When a PtSn2 contact to GaN(0001) is calculated with DFT-r2SCAN, the interfacial energy σ is 1.52 J m-2.
We ran DFT-r2SCAN on a Ti contact to ZnSe(110) and found that its interfacial energy σ is -0.32 J m-2.
We ran DFT-r2SCAN on a Pt2Si contact to Si(001), with La segregation and found that its interfacial energy σ is 0.10 J m-2.
When a Gd5Si3 contact to 3C-SiC(110) is calculated with DFT-r2SCAN, the interfacial energy σ is 1.80 J m-2.
When YIn3 on 4H-SiC(000-1) is calculated with DFT-r2SCAN, the interfacial energy σ is 1.56 J m-2.
We ran DFT-r2SCAN on an YSi contact to InP(110) and found that its interfacial energy σ is -0.58 J m-2.
When a ScIn3 contact to ZnTe(001) is calculated with DFT-r2SCAN, the interfacial energy σ is 0.10 J m-2.
When Ti on InAs(110) is calculated with DFT-r2SCAN, the interfacial energy σ is -1.57 J m-2.
We ran DFT-r2SCAN on a VCoSi contact to ZnO(10-10) and found that its interfacial energy σ is 2.07 J m-2.
We ran DFT-r2SCAN on an YRh contact to H-terminated diamond(001) and found that its interfacial energy σ is 1.47 J m-2.
When a Cu contact to InP(110) is calculated with DFT-r2SCAN, the interfacial energy σ is 1.02 J m-2.
We ran DFT-r2SCAN on a NiAs contact to BeTe(001) and found that its interfacial energy σ is 1.06 J m-2.